Compound, Space group, System, Functional, Remark, Result
AgInBi, "F-43m, cubic", "neutral Ag vacancy defect (Vac_{Ag}), pure-element reservoirs, 24-atom supercell", r2SCAN+D3(BJ)-ATM+SOC, -, ΔE_f 0.00 eV
MnAl2Si, "P63/mmc, hexagonal", -, DFT (PBEsol), -, density of states within about 0.4 eV of the Fermi energy 0.457 states/eV per atom
Sr2ZnGeN, "P21/m, monoclinic", -, r2SCAN+D3(BJ)-ATM, -, mean atomic volume 22.9 Å^3/atom
Hf3TaSiGe, "Aem2, orthorhombic", -, optB86b-vdW, -, density of states within about 0.4 eV of the Fermi energy 0.419 states/eV per atom
ordered Ta0.25Nb0.75P, "Cm, monoclinic", "neutral Ta antisite on the Nb site (Ta_{Nb}) (site 2 of 3), periodic cell with 24 atoms", HSEsol, -, calculated HOMO-LUMO energy gap ΔE_HL 0.021 eV
Ba3PtAs4, Immm, "neutral He interstitial, 40-atom cell", r2SCAN meta-GGA, -, maximum host-atom displacement 0.028 Å
ZrTiTa2Si8, "Amm2, orthorhombic", "neutral Ti antisite on the Si site (Ti_{Si}) (next to 4 Si, 2 Ta and 2 Ti), periodic cell with 36 atoms", AM05, -, density of states within about 0.4 eV of the Fermi energy 0.440 states/eV per atom
Ti2InGa, P4/mmm, "(110) surface, 6.1 Å film", DFT-LDA, -, calculated E_g 0.00 eV
Au6AgIn2, -, "(100)-oriented slab, t ≈ 9 Å, outermost In atoms replaced with Cd", DFT (PBEsol), doubtful, density of states within about 0.2 eV of the Fermi energy 0.331 states/eV per atom
IrB3, "P63/mmc, hexagonal", -, OFR2, -, density of states within about 0.2 eV of the Fermi energy 0.400 states/eV per atom
NiYb, -, "(010)-oriented slab, t ≈ 10 Å, outermost Ni atoms replaced with Pt", HSE06 hybrid DFT, 4f moments left out, magnetic moment per atom 0.00 Bohr magnetons per atom
In3Ga3Al2P2As6, "C2, monoclinic", -, r2SCAN meta-GGA, -, conduction-band effective mass 0.08 mₑ
Sn2SSe3, Cm, "sheet, 1 layer", HSE06+D3, -, calculated minimum direct band gap 1.775 eV
CdHg2Zn2Se5(11-20), "R3m, rhombohedral", thickness t = 4.2 Å, HISS, doubtful: it includes the strain energy of another functional's geometry, E_surf 0.21 J/m^2
Zr4AlAs, "P4/mcc, tetragonal", "neutral Zr vacancy defect (Vac_{Zr}), periodic cell with 24 atoms", AM05, -, density of states within about 0.4 eV of the Fermi energy 0.881 states/eV per atom
Al5P2AsSb2, "Imm2, orthorhombic", -, DFT (PBEsol), -, conduction-band effective mass 0.34 mₑ
BaAlSnH, "P3m1, trigonal", "neutral Ba vacancy defect (Vac_{Ba}), periodic cell with 36 atoms", DFT-LDA, "doubtful: the moment doesn't fit the electron count, so bands are partly filled on this k-mesh", net spin magnetisation per cell 1.203 μB; largest single-site spin moment (m_max) 0.097 μB
BaVO3Cl, "Pnma, orthorhombic", "substitutional S on the O site (S_{O}) (2-fold site), substitution level 1/24", vdW-DF-C09, doubtful: it includes the strain energy of another functional's geometry, substitution energy 3.13 eV
Fe5Pt5Pd2, -, "(100)-oriented slab, about 12 Å thick, orientation given in the ordered crystal's axes, with nickel in place of the outermost iron", DFT (PBEsol), -, density of states within about 0.2 eV of the Fermi energy 0.940 states/eV per atom; degree of spin polarisation around E_F -44.11 %; largest single-site spin moment (m_max) 3.134 μB
MgZr12Al3, "P4/mmm, tetragonal", "substitutional Ge on the Al site (Ge_{Al}) (site 1 of 2), substitution level 1/6", r2SCAN meta-GGA, -, "unit cell dimension a 4.401 Å; c 17.53 Å; doped-site bond distance d_avg, averaged over the 12 nearest neighbours 3.083 Å; change in average atomic volume -0.409 %"
BaAg2Al(10-10), "P63/mmc, hexagonal", thickness t = 7.9 Å, HSE06 hybrid DFT, doubtful: it includes the strain energy of another functional's geometry, E_surf 0.81 J/m^2
MgLaAu2Zn2, P-3m1, "(11-20) surface, 8.9 Å film", r2SCAN meta-GGA, -, WF 3.89 eV
Ti2NbVPt12, "I4/mmm, tetragonal", -, r2SCAN meta-GGA, -, enthalpy of formation -0.76 eV/atom
NbTe4, "C2/c, monoclinic", "substitutional Co on the Nb site (Co_{Nb}), substitution level 1/6", DFT (PBEsol), -, substitution energy 2.74 eV